the largely disordered Hf3Ir–amorphous HfSiO4 interface, with 7 interfacial O atoms per nm² was studied in r2SCAN with HSE06 band edges (remark: a learned potential made the glass; doubtful), where its Schottky barrier to the valence band equals 5.105 eV.
the W3Ga–amorphous SiO2 interface was studied in r2SCAN with HSE06 band edges (remark: a learned potential made the glass; doubtful), where its Schottky barrier to the valence band equals 4.906 eV.
Within r2SCAN with hybrid band edges, amorphous Al0.9Ca0.1O1.45 on GaN (remark: a learned potential made the glass) is found to have a valence band offset Ev(semiconductor) − Ev(insulator) of 1.694 eV.
the crystalline Hf3TiN4–amorphous ZrO2 interface, with 7 interfacial O atoms per nm² was studied in r2SCAN with HSE06 band edges (remark: a learned potential made the glass; doubtful), where its Schottky barrier to the valence band equals 3.668 eV.